Computed values

With r2SCAN+rVV10, we obtain for AgIn3As2Te2 [P-4m2] a net spin moment of 0.00 μ_B/atom.